Computed values

Within r2SCAN+rVV10, the band of the twist of SiH2 bonded to two Si (2 modes per cell) at the reacting site before the step H* + H* → H2(g) (with one atom from each of two neighbouring top atoms that aren't dimerised (SiH-H and SiH-H); each site atom also has an outer H) on Si(001)(2×1)-H (2.4 nm² cell) is found to have a harmonic vibrational frequency of the band's lowest mode of 602 cm^-1 and a harmonic wave number of the uppermost mode in the band of 606 cm^-1.
The band of the antisymmetric deformation of CH3 bonded to Si (4 modes per cell) at the reacting site before the step O-H* + O-SiMe2(NMe2)* → (O)2SiMe2* + HNMe2 (earlier: SiMe2(NMe2)2 binds at O-H and loses NMe2 as HNMe2) on a-SiO₂ terminated by OH at an areal density of 4.1 nm⁻² (1.5 nm² cell) was studied in r2SCAN+rVV10 (remark: such values missed their lab check in r2SCAN+rVV10; one small patch, and a learned potential made the glass), where its harmonic vibrational frequency of the band's lowest mode equals 1433 cm^-1 and its harmonic wave number of the uppermost mode in the band equals 1451 cm^-1.